Calculated properties

compound & case & theory & remark & static k value perpendicular to the c-axis at fixed strain & static dielectric constant parallel to c at constant strain, ε_∥^S \\
\hline
wurtzite Al0.67Sc0.33N with Hf on 6.25% of the cation sites and compensating vacancies on 2.08% of the cation sites & stress-free, one quasi-random Al28Sc16Hf3N48 cell & DFT-LDA & - & 10.18 & 15.43 \\
(Zn, Zr)-codoped w-GaN with Zn on 8.33% and Zr on 8.33% of cation sites & no applied stress, one SQS realization with cell contents Ga₄₀Zn₄Zr₄N₄₈ & HSE06 hybrid DFT & not checked against measurements & 10.07 & 12.85 \\
wurtzite Ga0.75Sc0.25N with B on 2.08% of the cation sites & stress-free, one quasi-random Ga35Sc12BN48 cell & DFT-LDA & not checked against measurements & 10.75 & 13.04 \\
(Ca, Ta)-codoped w-AlN with Ca on 25% and Ta on 12.5% of cation sites & no applied stress, one SQS realization with cell contents Al₃₀Ca₁₂Ta₆N₄₈ & HSE06 hybrid DFT & - & 10.87 & 13.26 \\
(Ca, Ti)-codoped w-AlN with Ca on 12.5% and Ti on 12.5% of cation sites & no applied stress, one SQS realization with cell contents Al₃₆Ca₆Ti₆N₄₈ & r2SCAN meta-GGA & - & 9.67 & 11.64 \\
wz-GaN with a cation-site In concentration of 8.33% & (0001) thin film under -2% biaxial strain, one quasirandom Ga₄₄In₄N₄₈ supercell & DFT-LDA & not checked against measurements & 9.51 & 10.78 \\
wurtzite GaN with Sr on 8.33% of the cation sites and Si on 8.33% of the cation sites & stress-free, one quasi-random Ga40Sr4Si4N48 cell & DFT-LDA & not checked against measurements & 10.69 & 12.44 \\
wurtzite AlN with 2.08% Si on the cation sublattice and 2.08% C on the anion sublattice & no applied stress, one SQS realization with cell contents Al₄₇SiCN₄₇ & r2SCAN+rVV10 & - & 7.83 & 9.27 \\